formula	space group	method	formation energy [eV/atom]	observed
GeSe2	I-42d	r2SCAN meta-GGA	-0.3	GeSe2 (phase not stated): formation enthalpy -90 kJ/mol (298 K)
orthorhombic Zn₄Ge₂O₁₀	Imm2	r2SCAN meta-GGA	-1.4	-
rhombohedral In₃Te	R3̄m	r2SCAN+rVV10	-0.2	-
orthorhombic RbVH₂P₂O₆	Cmc2₁	r2SCAN+U	-2.1	-
cubic Ru₃La₄	I4̄3d	r2SCAN meta-GGA	-0.1	-
TaN	P-62m	r2SCAN meta-GGA	-1.4	TaN (phase not stated): formation enthalpy -251 kJ/mol (single crystal, 298 K)
trigonal La₄Te₂I₃	P3̄m1	HSE06+D3	-1.6	-
tetragonal Al₄IrCeSi₂	P4/mmm	r2SCAN meta-GGA	-0.7	-
orthorhombic V₄CaO₆	Cmcm	r2SCAN meta-GGA	-2.6	-
rhombohedral YLu₂	R3̄m	r2SCAN meta-GGA	0.0	-
orthorhombic ordered Mg₀.₅Zn₀.₅Te	Pmn2₁	r2SCAN+rVV10	-0.8	-
cubic ZrCu₄Te₄	P4̄3m	r2SCAN meta-GGA	-0.4	-
tetragonal Ga₂Sc₅Sb	I4/mcm	r2SCAN+rVV10	-0.7	-
hexagonal Co₃W	P6̄m2	r2SCAN meta-GGA	0.3	-
Rh3Bi2S2	I213	r2SCAN meta-GGA	-0.4	-
delafossite copper aluminum dioxide	R3̄m	r2SCAN meta-GGA	-2.3	-
cubic Cd₂Pd₆B	Fm3̄m	r2SCAN meta-GGA	-0.4	-
tetragonal InScS₃	I4₁/amd	r2SCAN+rVV10	-1.5	-
monoclinic Ta₂S₃	P2₁/m	r2SCAN+rVV10	-1.2	-
rhombohedral TaYC₂	R3̄m	r2SCAN meta-GGA	-0.6	-
triclinic Ti₅Fe₇O₁₈	P1	r2SCAN+U+rVV10	-2.4	-
AgZn3InS5	P1	r2SCAN meta-GGA	-0.8	-
anti-CdI2-type Ti2O	P-3m1	r2SCAN meta-GGA	-2.0	-
Ca5Hg3	I4/mcm	r2SCAN meta-GGA	-0.5	formation enthalpy -360 kJ/mol (298 K, Knudsen effusion mass spectrometry)